We ran ωB97M-V//r2SCAN+rVV10 on the reaction OH* + Si(OH)(OtBu)3 → C12H27O4Si* + H2O (Si(OH)(OtBu)3 = tris(tert-butoxy)(hydroxy)silane) on methylated amorphous SiO2 (a model of SiOCH), with 2.8 Si-CH3 and 1.4 OH per nm² (1.45 nm² cell) (remark: not checked against measurements; one patch of a glass that a learned potential made; the slab may have a lower form) and found that its reaction energy (from the separated reactants to the adsorbed products) is -1.03 eV, its reaction energy (from the separated reactants to the separated products) is -0.71 eV, its reaction energy (from the separated reactants to the separated products, with the surface annealed) is -0.82 eV and its desorption energy of the gaseous product is 0.33 eV.

We ran harmonic transition-state theory on optB88-vdW//rev-vdW-DF2 on the reaction AlH(CH2CHCH2)* → Al(CH2CHCH2)* + H* on Al/Ni-terminated NiAl(110) (remark: the same calculation in rev-vdW-DF2 missed its lab check on barriers) and found that its log10 of the forward rate constant in s⁻¹ (200 °C) is 12.3, its log10 of the forward rate constant in s⁻¹ (300 °C) is 12.5, its log10 of the forward rate constant in s⁻¹ (400 °C) is 12.6 and its log10 of the backward rate constant in s⁻¹ (300 °C, per site at unit coverages) is 11.5.

We ran PBE0-D3(BJ)//ωB97X-D3(BJ) on the gas-phase ligand exchange MoF6 + Al(C2H5)3 → Mo(C2H5)F5 + Al(C2H5)2F (remark: not checked against measurements) and found that its reaction enthalpy at 298 K is -96.2 kJ/mol.

We ran ωB97M-V//ωB97X-D3(BJ) on the gas-phase dissociative ionization e⁻ + Ru(CO)3(OH2) → Ru(CO)2(OH2) + CO⁺ + 2 e⁻ (remark: not checked against measurements) and found that its thermochemical threshold energy at 0 K is 15.66 eV.

When gaseous CoMe(CO)⁺ (quartet, cation of: carbonyl(methyl)cobalt) is calculated with r2SCAN-D4//ωB97X-D3(BJ) (remark: the doublet is spin-contaminated, so the true gap may differ much), the electronic energy of the doublet relative to the quartet is 0.01 eV.

We ran r2SCAN+rVV10 on WF6 adsorbed on Si0.5Ge0.5(100), with OH on each dimer's Si and H on its Ge, on alternate sides of the row (coverage 0.82 per nm², intact) (remark: one random arrangement of the alloy) and found that its deformation energy of the surface is 0.19 eV, its deformation energy of the adsorbate is 1.08 eV, its interaction energy of the deformed adsorbate and surface is -1.92 eV and its nonlocal dispersion term of the adsorption energy is -0.37 eV.

When the reaction [C2H3O2]* + Ru(EtCp)(dmpd) → dmpd* + [C2H3O2]Ru(EtCp)* (Ru(EtCp)(dmpd) = (2,4-dimethylpentadienyl)(ethylcyclopentadienyl)ruthenium) at a full inhibitor layer of acetic acid (bound by AcOH → C2H3O2* + ½ H2; 7.6 per nm²) on bare Ru(0001) (1.57 nm² cell) is calculated with rev-vdW-DF2//r2SCAN+rVV10 (remark: not checked against measurements; a surface atom is drawn up, over an unknown barrier; from a constrained structure, not a true saddle; its electronic state is in doubt), the transition-state energy (relative to the separated reactants) is 8.16 eV and the activation barrier (from the adsorbed state) is 8.56 eV.

When HCl adsorbed on the clean NiO(100) surface (coverage 0.73 per nm², reacted: split into Cl (on Ni) and H (on O), 1 Cl-H bond opened) is calculated with r2SCAN+rVV10 (remark: no Hubbard U), the nonlocal dispersion term of the adsorption energy is -0.15 eV.